DFT results

We ran scalar-relativistic r²SCAN on the Rb + Sn system (two neutral atoms in free space) (lowest-energy electronic state found) and found that its energy of the next electron configuration found above the lowest at 2.4 Å separation is 0.29 eV and its energy of the next electron configuration found above the lowest at 2.6 Å separation is 0.73 eV.
We ran LDA on SrTiO₃ in the perovskite structure with 1 vacant Ti site and 2 vacant O sites for every 8 formula units (fully optimized lattice, most stable atomic arrangement found) (remark: not checked against measurements) and found that its energy relative to 0.875 perovskite SrTiO3 + 0.125 rock-salt SrO is 361.6 meV per formula unit.
We ran ωB97M-V/SMD//B3LYP-D4 on the intermediate in the aqueous cleavage of the Y-O bond of Y(OH)F(H2O)-OY(OH)2(H2O) (a cluster model of Y2O3) by H2O2 (keeping its O-O bond) (3 further explicit waters, etchant at 1 mol/L, a path on which the metal first binds the new group; at this point: with the bond whole and a new group other than water on the metal) and found that its Y–O(leaving group) Wiberg bond index is 0.41, its intrinsic atomic orbital (IAO) charge on the Y center is 1.43 e and its leaving-oxygen IAO charge is -0.87 e.
We ran r²SCAN+rVV10 on one K atom on free-standing monolayer 1H-MoS2 with two neighbouring empty S columns (at the transition state for passing through) and found that its energy penalty for distorting the sheet is 2.60 eV.
We ran transition-state theory on rev-vdW-DF2//r²SCAN+rVV10 on the reaction Ru(dmbd)(CO)3 → Ru(dmbd)(CO)2* + CO* (Ru(dmbd)(CO)3 = tricarbonyl(2,3-dimethylbutadiene)ruthenium) on bare Pt(111) (1.07 nm² cell, gas at 10 Pa) (remark: this method missed its lab check on sticking probabilities; its electronic state is in doubt; the adsorbed molecule has a nearly broken bond) and found that its log10 of net reaction events per site per second at 150 °C, disregarding competing reactions is 4.2, its log10 of net reaction events per site per second at 250 °C, disregarding competing reactions is 4.1, its log10 of net reaction events per site per second at 350 °C, disregarding competing reactions is 4.1 and its log10 of net reaction events per site per second at 450 °C, disregarding competing reactions is 4.1.
When an O atom (bonded to 2 In and 1 Ga; 2.96 Å from the defect) at an O vacancy holding two H (charge +2; as one H on metal and a hydroxyl; the missing O was bonded to 3 In and 1 Zn; nearest metals In at 2.1 Å, In at 2.1 Å, In at 2.6 Å, Zn at 2.7 Å and In at 3.6 Å) in amorphous phase of In-Ga-Zn-O with 5:1:3 cation stoichiometry is calculated with HSE06 on r²SCAN geometries (remark: such values missed their lab check; a learned potential made the glass; includes a lasting rearrangement of the glass), the ¹⁷O NMR quadrupolar coupling parameter C_Q is 4.81 MHz.
We ran rev-vdW-DF2 on Mo-site Fe in free-standing 2H-MoTe₂ single layer (remark: its spin or shape changed in this method; not checked against measurements) and found that its neutral formation energy from bcc Fe and bcc Mo is 1.52 eV.
When interstitial molecular O₂ in amorphous Ga₂O₃ (site next to a void, relaxing at q = 0 to triplet O₂ with no O–metal bonds, Fermi level at the CBM, referenced to gas-phase O₂) is calculated with r²SCAN (remark: a learned potential made the glass; not checked against measurements, and a related check on crystals missed; without dispersion; one site in one model; in a larger cell the conduction band may take its electrons), the defect formation energy, q = -1 is 0.64 eV.
We ran HSE on a V_Si-C_Si pair in Si (charge -1, spin 1/2, about Cs symmetry, nucleus: Si with 4 Si at 2.35 to 2.36 Å, 5.88 Å from the atom with the most spin) (remark: the isotropic part lacks core polarization) and found that its isotropic part of the ²⁹Si hyperfine tensor is -13.0 MHz and its axial spin-dipolar term b of the ²⁹Si A-tensor (A∥ = a_iso + 2b) is -1.91 MHz.
When the reaction CH2NC* → CH2* + CN* on Cu(111) is calculated with r²SCAN+rVV10//rev-vdW-DF2 (remark: the same calculation in rev-vdW-DF2 missed its lab check), the forward activation barrier from the adsorbed reactant is 0.95 eV.
We ran HSE on interstitial C in alpha-quartz SiO2 in P3221 (charge +1, spin 1/2, about C1 symmetry, nucleus: O with 1 C at 1.17 Å, part of the defect and with the most spin) (remark: a lower, rearranged state exists) and found that its ¹⁷O principal hyperfine coupling constant (smallest in magnitude) is 44.0 MHz, its principal component of A(¹⁷O) with the second-largest magnitude is 54.6 MHz, its principal component of A(¹⁷O) with the largest absolute value is -186 MHz and its core-polarization contribution to the ¹⁷O isotropic hyperfine coupling constant is 69.1 MHz.
When the short-circuited Rh(110)/Pca2_1-Hf₀.₅Zr₀.₅O₂(001)/Rh(110) heterostructure (8-cation-layer ordered-alloy film, fcc Rh coherently strained to it, single domain, atomically abrupt interfaces, cubic fluorite as the polarization reference, P pointing from layer 1 to the last layer) is calculated with r²SCAN+rVV10 (remark: not checked against measurements), the LDOS at E_F (cation plane 1) is 0.045 per eV per cation, the LDOS at E_F (cation plane 2) is 0.0040 per eV per cation, the LDOS at E_F (cation plane 3) is 0.00021 per eV per cation, the LDOS at E_F (cation plane 4) is 1.7e-05 per eV per cation, the LDOS at E_F (cation plane 5) is 3.1e-05 per eV per cation and the LDOS at E_F (cation plane 6) is 0.00038 per eV per cation.
When a surface N atom (bonded to 2 Si, and to Si of the adsorbate; 1.3 Å below the adsorbate-free surface's top heavy atom) beside the adsorbed product of the step N-H* + N-SiCl3* → (N)2SiCl2* + HCl (earlier: SiCl4 binds at N-H and loses Cl as HCl) on β-Si3N4(0001) with 6.0 NH2 and 6.0 NH per nm² (coverage 0.67 per nm²) is calculated with PBEsol ΔSCF on r²SCAN+rVV10 geometries (remark: its lab check passed, but had no case like this; the product may have lower forms), the N 1s XPS binding energy referred to the vacuum level of the surface before adsorption and calibrated to a single measured peak is 401.54 eV and the N 1s chemical shift referenced to the substrate's own N 1s line is 0.99 eV.
We ran HSE06 on r²SCAN geometries on an O atom (bonded to 2 In and 1 Zn; 2.79 Å from the defect) at interstitial H (charge -1; as H on metal; nearest metals Ga at 1.7 Å, Zn at 1.8 Å, Zn at 2.1 Å, Zn at 3.3 Å and Ga at 3.7 Å) in amorphous InGaZnO₄ with a low mass density of 5.53 g cm⁻³ (remark: such values missed their lab check; a learned potential made the glass; usually not the lowest form at this charge; includes a lasting rearrangement of the glass) and found that its ¹⁷O NMR quadrupolar coupling parameter C_Q is 5.11 MHz.
When a Zr atom (in Cl3Zr; bonded to 3 Cl, and to 3 O of the surface) of the adsorbed product of the step O-H* + ZrCl4 → O-ZrCl3* + HCl on hydroxylated monoclinic HfO2(-111), with 2.3 terminal OH and 2.3 bridging OH per nm² (coverage 0.76 per nm²) is calculated with r²SCAN ΔSCF on r²SCAN+rVV10 geometries (remark: its lab check passed, but had no case like this; its calibration, in a metal, may not carry over; the product may have lower forms; less sure for a transition metal in a compound), the Zr 3d5/2 XPS binding energy referred to the vacuum level of the surface before adsorption and calibrated to a single measured peak is 187.22 eV.
When the gas-phase dissociative electron attachment e⁻ + thiophene → C4H3S (SMILES [c]1ccsc1) + H⁻ is calculated with B2GP-PLYP-D3(BJ)//ωB97X-D3(BJ) (remark: not checked against measurements), the E_th (thermochemical, 0 K) is 4.39 eV.
When the Ge + Y system (two neutral atoms in free space) (state: lowest found, energy reference: free atoms) is calculated with scalar-relativistic ωB97M-V (remark: not checked against measurements), the pair interaction energy at an interatomic distance of 0.3 Å is 8009.6 eV, the pair interaction energy at an interatomic distance of 0.35 Å is 5403.5 eV, the pair interaction energy at an interatomic distance of 0.4 Å is 3755.1 eV, the pair interaction energy at an interatomic distance of 0.45 Å is 2677.9 eV, the pair interaction energy at an interatomic distance of 0.5 Å is 1975.4 eV and the pair interaction energy at an interatomic distance of 0.6 Å is 1088.6 eV.
We ran PBE0-D3(BJ)//ωB97X-D3(BJ) on the gas-phase ion-pair formation e⁻ + ZrCp2Me → ZrCpMe⁺ + Cp⁻ + e⁻ (remark: not checked against measurements) and found that its E_th (thermochemical, 0 K) is 8.59 eV.
We ran r²SCAN+rVV10//rev-vdW-DF2 on the (102) surface of Al3Ti in I4/mmm (axes: 3.8 × 3.8 × 8.6 Å) (remark: not checked against measurements) and found that its surface energy per unit area is 2.22 J m⁻².
When the prereaction complex for the ligand exchange RuF₅(g) + Si₂H₆(g) → RuHF₄(g) + SiH₃SiH₂F(g) (quartet state) is calculated with ωB97X-D3(BJ), the Ru–F distance (bond broken in the reaction) is 1.85 Å, the MBO(Ru–F) for the bond broken during the reaction is 0.81, the Si–H distance (bond broken in the reaction) is 1.56 Å, the MBO(Si–H) for the bond broken during the reaction is 0.55, the Ru–H distance (bond formed in the reaction) is 1.81 Å and the ruthenium-hydrogen bond order from Mayer analysis for the bond that the reaction forms is 0.38.
We ran B2GP-PLYP-D3(BJ)//ωB97X-D3(BJ) on gaseous ZrClBr (name: bromochlorozirconium) (remark: the singlet is spin-contaminated, so the true gap is probably about twice this) and found that its singlet energy relative to the triplet (without ZPE) is 0.15 eV.
When a melt-quenched Ti₃SiN₄ interlayer about 10 Å thick between bcc Mo(110) electrodes (min. energy over 3 small samples, stack read from bottom to top, orientation relationship: close-packed rows parallel) is calculated with r²SCAN + Landauer transport (remark: this method missed its lab check on sharp joins of pure metals; a learned potential made the glass), the specific resistance is 5.25 fΩ m², the ⟨R⟩, average electron reflection probability is 85.9 % and the area-normalised Landauer conductance, G/A is 0.1636 ×10¹⁵ S/m².
When C on N's site in wurtzite AlN in P63mc (charge +2, spin 1/2, about Cs symmetry, nucleus: N with 4 Al at 1.84 to 1.91 Å, 3.16 Å from the atom with the most spin, mean of 2 alike) is calculated with HSE (remark: this charge is never the stable one; the ground state is unsure; the sign means little, as η is near 1), the ¹⁴N quadrupole coupling constant e²qQ/h is -0.37 MHz and the EFG asymmetry parameter η is 0.98.
We ran ωB97X-D3(BJ) on the InCl₃ + H → InCl₂ + HCl abstraction transition state in the gas phase (on the doublet surface) and found that its bond-breaking In···Cl distance is 2.60 Å, its MBO of the breaking In–Cl bond is 0.53, its d(H–Cl) of the forming bond is 1.67 Å and its forming-bond H-Cl Mayer BO is 0.43.
We ran optB88-vdW//r²SCAN+rVV10 on the reaction Hf(NMe2)4 → Hf(NMe2)3* + NMe2* (Hf(NMe2)4 = tetrakis(dimethylamido)hafnium) at a full inhibitor layer of CF3COOH (bound by CF3COOH → C2O2F3* + ½ H2; 6.3 per nm²) on bare Ru(0001) (1.57 nm² cell) (remark: not checked against measurements; from a constrained structure, not a true saddle; its electronic state is in doubt; the adsorbed precursor is ionized, so this holds only at about one per cell; the inhibitors move aside, over an unknown barrier) and found that its E_TS − E_IS, with the adsorbed state as initial state (IS) is 6.41 eV.
We ran transition-state theory on HSE06-D3(BJ)//r²SCAN+rVV10 on the reaction [C3H4F3S]* + MoO2Cl2 → Cl* + [C3H4F3S]MoO2Cl at a full inhibitor layer of CF3C2H4SH (bound by CF3C2H4SH + OH* → C3H4SF3* + H2O; 2.7 per nm²), less one molecule per cell, on amorphous Al2O3 with 7.2 OH per nm² (1.11 nm² cell, gas at 10 Pa) (remark: not checked against measurements; an unconfirmed saddle; one patch of a glass that a learned potential made; other bonds change too; the slab has a lower form; with estimated vibrations) and found that its log10 of net reaction events per site per second at 250 °C, disregarding competing reactions is 4.2, its log10 of net reaction events per site per second at 400 °C, disregarding competing reactions is 4.2 and its log10 of net reaction events per site per second at 550 °C, disregarding competing reactions is 4.1.
We ran RPBE//r²SCAN+rVV10 on the reaction C4H9S* + H2O → BuSH + OH* at a full inhibitor layer of butanethiol (bound by BuSH → C4H9S* + ½ H2; 5.9 per nm²) on pristine Mo(110) (1.54 nm² supercell) (remark: r2SCAN+rVV10 missed its lab check on layers' densities and losses) and found that its final-state energy with products adsorbed, relative to reactants at infinite separation is 1.33 eV, its reaction energy from the separated reactants to the separated products is 0.06 eV and its energy required to desorb the gaseous product is -1.27 eV.
We ran ωB97M-V//ωB97X-D3(BJ) on the gas-phase dissociative electron attachment e⁻ + MoMeF5 → MoMeF4 + F⁻ (remark: not checked against measurements) and found that its E_th (thermochemical, 0 K) is -0.23 eV.
When a vacancy of Zn next to interstitial H in wurtzite ZnO in P63mc (charge -1, atom: O with 3 Zn at 1.90 Å, 2.1 Å from the defect) is calculated with HSE06 ΔSCF on r²SCAN geometries (remark: such values missed their lab check), the O 1s core-level binding energy shift from the defect-free crystal is -1.47 eV.
We ran rev-vdW-DF2 on CCO* → CO* + C* on Ni(111) (remark: not checked against measurements) and found that its ΔE_rxn (species adsorbed separately) is -0.28 eV.
When O diffusion along the coincidence interface of Mo(110) with Ti-terminated TiN(111) (commensurate 14:13 interface supercell, rotated 0.8°, TiN strained 0.2%/-2.7%) is calculated with RPBE (remark: the same calculation in r2SCAN missed its lab check; an idealized interface), the sum of migration energy along [1̄11] and any defect formation energy is 1.55 eV and the sum of migration energy along [11̄2] and any defect formation energy is 1.55 eV.
When the reaction Si-CH3 + H2 → Si-H + CH4 of one molecule with one Si-CH3 bond in amorphous hydrogenated silicon carbonitride (a-SiCN:H) containing 39 at.% hydrogen (Si₃₆N₂₂C₂₈H₅₄ model) (reactant state with the molecule at one bond selected as typical: 1.87 Å long, 2 N and 2 C on the attacked Si, 3 H and 1 Si on the outgoing C, whose other bonds lie at 107°, 111° and 115° to it) is calculated with r²SCAN+rVV10 (remark: the glass is a bond-switching model), the distance of the departing carbon atom from the attacked silicon atom is 1.87 Å, the distance from the molecule-derived attacking H to the attacked Si site is 4.30 Å, the interatomic distance between the reacting molecule's attacking H and the migrating H is 0.75 Å and the distance of the transferred hydrogen atom from the leaving carbon atom is 5.38 Å.